Simulation summary

| Formula | System | Theory | Core-level Mo 3d5/2 binding energy (from the Fermi level, calibrated to one measured line) [eV] | Core-level Mo 3d5/2 binding-energy shift (relative to the substrate's own line) [eV] | Initial-state part of the Mo 3d5/2 shift (relative to the substrate's own line) [eV] | Final-state (screening) part of the Mo 3d5/2 shift (relative to the substrate's own line) [eV] |
|---|---|---|---|---|---|---|
| clean (110) surface of molybdenum | surface Mo atom (bonded to 10 Mo, and to N of the adsorbate; 0.1 Å above the adsorbate-free surface's top heavy atom) beside intact adsorbed NH3, 0.89 nm⁻² coverage | r²SCAN ΔSCF on r²SCAN+rVV10 geometries | 227.85 | -0.04 | 0.11 | -0.15 |